First-principles data

HSE06 hybrid DFT run on bixbyite In2O3 in Ia-3, Hf on In's site next to N on O's site, in its lowest form at each charge (remark: the pair may not be bound; the supercell may bias an open shell's anisotropy; not checked against measurements) finished: lowest eigenvalue of the elastic dipole tensor in charge state +1, with the Fermi level at the VBM (positive for lattice expansion) = 0.4 eV, intermediate principal double-force moment of the defect (elastic dipole, positive = expansive), charge +1, Fermi level at the top of the valence band = 1.3 eV, most positive principal value of the elastic dipole tensor for charge state +1, Fermi level pinned at the VBM (positive for an expansive defect) = 3.3 eV
HSE06 hybrid DFT run on Mg on Ga's site with added H near the interface of SiO2 on the polar faces of GaN, 3.5 Å into the GaN from interface 1, the Ga face, (0001), of GaN against SiO2 (remark: one site in one model; not checked against measurements) finished: Eb,H (positive if bound) w.r.t. interstitial H 4.8 Å into GaN at EF = EV(GaN) = 1.07 eV, binding energy of H (positive for bound) referenced to the H interstitial 4.8 Å deep in GaN, EF at midgap of GaN = 1.07 eV, hydrogen binding energy (> 0 if bound) relative to the interstitial 4.8 Å within GaN, EF at the CBM of GaN = 0.32 eV
TASK on r2SCAN+rVV10 geometries run on Pca2_1 Hf0.5Zr0.5O2(001) ferroelectric capacitor with RuAl(110) top and bottom electrodes in short circuit, 8 cation planes thick, ordered alloy, CsCl-type RuAl strained to fit the film, abrupt single-domain model, polarization counted from cubic fluorite, with 1/2 F added for each outermost cation at its top interface (remark: not checked against measurements) finished: average electron barrier of the two contacts, poled up minus poled down = 0.37 eV
r2SCAN on r2SCAN+rVV10 geometries run on sulfur-doped 2H-WSe2 (P63/mmc) at a doping level of 3.2×10²⁰ atoms/cm³ (1% Se-site substitution), bulk layered crystal, periodic array of neutral dopants, at the undoped r2SCAN+rVV10 lattice, no spin-orbit coupling (remark: not checked against measurements) finished: EC at 0.25 of K→H minus E_CBM (undoped host) = 0.255 eV, change upon doping in the energy offset from the CBM of the conduction valley at fractional position 0.25 on the path from K to H = -0.006 eV, depth of the K hole valley below the top of the valence band in the undoped host = 0.225 eV, change on doping in the depth of the valence valley at K below the valence band edge = 0.007 eV
DFT-LDA run on polar orthorhombic (Pca21) HfO2 with Y on 12.5% of the cation sites and compensating vacancies on 3.12% of the O sites, (111) film at +2% biaxial strain, one quasi-random Hf28Y4O62 cell, uniform polarization reversal with oxygen crossing the cation planes, through Pbcm (remark: not checked against measurements) finished: ΔEsw (switching barrier) = 191.5 meV per formula unit, ΔE between final and initial polarization states, E_final − E_initial, with dopants kept on their original sites = 17.9 meV per formula unit, spontaneous polarisation along c, taken as half the switched charge = 73.3 μC/cm2
rev-vdW-DF2//r2SCAN+rVV10 run on adatom-reconstructed clean Ge(111)-2×2, neutral Se atom on Ge's site, 1.66 nm² cell (remark: r2SCAN+rVV10 missed its lab check; includes a rearrangement of the surface) finished: E_seg, 6th atomic layer → surface-layer site below an adatom, negative if favorable = -1.53 eV
transition-state theory on rev-vdW-DF2//r2SCAN+rVV10 run on fluorinated rutile SnO2(110) with 4.7 terminal and 4.7 bridging F per nm², etch step *SnF2 + HCl(g) → *SnF2-Cl + H (on 1 O) (HCl splitting its H-Cl bond), at a site with one Sn that starts bonded to O at 2.02, O at 2.02, O at 2.03, O at 2.03, F at 2.08 and F at 2.08 Å, 1.29 nm² cell (remark: not checked against measurements; sensitive to the slab's thickness) finished: log₁₀ of the barrier-crossing rate (s⁻¹ per free site) from the gas phase at 25 °C and 1 Torr = -15.7, log₁₀ of the barrier-crossing rate (s⁻¹ per free site) from the gas phase at 250 °C and 1 Torr = -8.1, log₁₀ of the barrier-crossing rate (s⁻¹ per free site) from the gas phase at 600 °C and 1 Torr = -3.9
r2SCAN+rVV10 run on single-layer AgGaP2Se6 with the CuInP2S6 structure, in a form with no polar shift, on its own relaxed lattice (remark: not checked against measurements; it has no polar well) finished: E − E_polar = 0.0 meV per 10-atom cell
HSE06 on r2SCAN+rVV10 geometries run on Zn-W co-doped wurtzite GaN with 37.5% Zn and 12.5% W on the cation sites, stress-free, one quasi-random Ga24Zn18W6N48 cell (remark: this method missed its lab check; a structure has almost no gap, so the k-mesh may be too coarse) finished: calculated Eg (counting any defect levels) = 0.3 eV
HSE06-D3(BJ)//r2SCAN+rVV10 with a CCSD(T) cluster correction run on Si0.5Ge0.5(100)-(2×1), with one Cl on each dimer atom, etch step (*Si)2SiCl2 + Cl(g) → (*Si)SiCl3 + *Si• (Cl• breaking the Si-Si back bond; once the site has reacted with 1 Cl2), at a site where one Si atom starts bonded to Cl at 2.04, Cl at 2.06, Si at 2.33, Si at 2.34 Å, 1.22 nm² cell (remark: not checked against measurements; includes the strain of a crowded layer; one random arrangement of the alloy; without the halogen atom's spin-orbit coupling) finished: E_ads of the reactant prior to reaction (more negative = stronger binding) = -0.17 eV
r2SCAN ΔSCF on r2SCAN+rVV10 geometries run on pristine TiN (100) facet, C atom (in C9H24N3Zr; bonded to 2 H, N and C; C-N 1.45 Å, C-C 1.53 Å; one of 2 alike) of the adsorbed product of the step Zr(NEtMe)4 → Zr(NEtMe)3* + NEtMe*, coverage 0.86 per nm² (remark: its lab check passed, but had no case like this; the product may have lower forms; the hole is probably overscreened in this small cell) finished: C 1s core-level binding energy relative to EF (calibrated against one experimental peak) = 286.62 eV
rev-vdW-DF2 run on alpha-cristobalite SiO2 (101) surface carrying 4.9 × 10¹⁴ single silanols/cm², band of the skeletal bend at C bonded to Mo and O (mixed with the skeletal bend at Mo bonded to five C and O; the highest in wavenumber of 4 such; one mode per cell) at the reacting site after the step Mo(CO)6 → Mo(CO)5* + CO, 1.6 nm² cell (remark: such values missed their lab check in r2SCAN+rVV10; the product may have lower forms) finished: harmonic normal-mode frequency = 590 cm⁻¹